Al<sub>2</sub>Au<sub>3</sub>Mg (space group P4/mmm) by DFT (r2SCAN) => shear elastic modulus 24.9 GPa, E-modulus 69.9 GPa, ν 0.40, calculated density 11.2 g cm⁻³, bulk modulus under hydrostatic loading 118 GPa, universal anisotropy index A^U 2.7
MnO<sub>7</sub>P<sub>2</sub>Zn (space group P2<sub>1</sub>/c) by r²SCAN+U => shear elastic modulus 51.8 GPa, E-modulus 136 GPa, ν 0.32, calculated density 3.90 g cm⁻³, bulk modulus under hydrostatic loading 120 GPa, universal anisotropy index A^U 0.50
hexagonal-diamond Ge (space group P63/mmc) by DFT (r2SCAN) => shear elastic modulus 55.2 GPa, E-modulus 132 GPa, ν 0.19, calculated density 5.28 g cm⁻³, bulk modulus under hydrostatic loading 71.0 GPa, universal anisotropy index A^U 0.21 [expt.: Ge (Fd-3m): Young's modulus = 132 GPa, bulk modulus = 77 GPa (298 K); Ge (cubic, Fd-3m): Poisson's ratio = 0.278; Ge (diamond, Fd-3m): shear modulus = 56.6 GPa (isotropic polycrystal average), density = 5.327 g/cm³ (298 K)]
Ge<sub>3</sub>Ti<sub>2</sub> (space group Cmce) by DFT (r2SCAN) => shear elastic modulus 59.7 GPa, E-modulus 153 GPa, ν 0.28, calculated density 6.21 g cm⁻³, bulk modulus under hydrostatic loading 116 GPa, universal anisotropy index A^U 0.28
Au<sub>3</sub>In<sub>3</sub>Pd<sub>2</sub> (space group P-62m) by DFT (r2SCAN) => shear elastic modulus 35.8 GPa, E-modulus 97.5 GPa, ν 0.36, calculated density 12.9 g cm⁻³, bulk modulus under hydrostatic loading 115 GPa, universal anisotropy index A^U 0.30
SrAg2SiSe4 (space group I222) by r²SCAN+rVV10 => shear elastic modulus 17.1 GPa, E-modulus 45.7 GPa, ν 0.34, calculated density 5.47 g cm⁻³, bulk modulus under hydrostatic loading 43.6 GPa, universal anisotropy index A^U 0.56
NbRhTa<sub>4</sub> (space group Cmmm) by DFT (r2SCAN) => shear elastic modulus 90.2 GPa, E-modulus 238 GPa, ν 0.32, calculated density 14.9 g cm⁻³, bulk modulus under hydrostatic loading 220 GPa, universal anisotropy index A^U 0.05
Ti5Zn4Al (space group P4/mmm) by DFT (r2SCAN) => shear elastic modulus 70.9 GPa, E-modulus 177 GPa, ν 0.25, calculated density 5.65 g cm⁻³, bulk modulus under hydrostatic loading 117 GPa, universal anisotropy index A^U 1.1
Tl3CrSe4 (space group I-43m) by r²SCAN+rVV10 => shear elastic modulus 9.0 GPa, E-modulus 24.5 GPa, ν 0.36, calculated density 7.24 g cm⁻³, bulk modulus under hydrostatic loading 29.5 GPa, universal anisotropy index A^U 1.1
AgZn4Ga3 (space group C2/m) by DFT (r2SCAN) => shear elastic modulus 14.3 GPa, E-modulus 40.2 GPa, ν 0.40, calculated density 7.47 g cm⁻³, bulk modulus under hydrostatic loading 63.1 GPa, universal anisotropy index A^U 10
hexagonal In<sub>2</sub>S<sub>4</sub>Zn (space group P-3m1) by r²SCAN+rVV10 => shear elastic modulus 16.4 GPa, E-modulus 43.1 GPa, ν 0.32, calculated density 4.34 g cm⁻³, bulk modulus under hydrostatic loading 33.6 GPa, universal anisotropy index A^U 3.0 [expt.: In2S4Zn (layered hexagonal): density = 4.38 g/cm³]
AgO<sub>8</sub>S<sub>2</sub>Sn (space group R-3) by DFT (r2SCAN) => shear elastic modulus 19.7 GPa, E-modulus 51.7 GPa, ν 0.31, calculated density 4.59 g cm⁻³, bulk modulus under hydrostatic loading 42.3 GPa, universal anisotropy index A^U 0.74
chiolite-type Cr<sub>3</sub>F<sub>14</sub>Na<sub>5</sub> by r²SCAN+U => shear elastic modulus 28.5 GPa, E-modulus 71.3 GPa, ν 0.25, calculated density 3.30 g cm⁻³, bulk modulus under hydrostatic loading 47.3 GPa, universal anisotropy index A^U 0.38
Hf5Ru4Zn (space group P4/mmm) by DFT (r2SCAN) => shear elastic modulus 98.8 GPa, E-modulus 252 GPa, ν 0.27, calculated density 13.3 g cm⁻³, bulk modulus under hydrostatic loading 186 GPa, universal anisotropy index A^U 0.12
AlNi<sub>6</sub>W (space group P4/mmm) by DFT (r2SCAN) => shear elastic modulus 104 GPa, E-modulus 271 GPa, ν 0.31, calculated density 10.3 g cm⁻³, bulk modulus under hydrostatic loading 231 GPa, universal anisotropy index A^U 0.64
YAu2Al (space group P63/mmc) by DFT (r2SCAN) => shear elastic modulus 48.0 GPa, E-modulus 126 GPa, ν 0.31, calculated density 10.6 g cm⁻³, bulk modulus under hydrostatic loading 112 GPa, universal anisotropy index A^U 0.04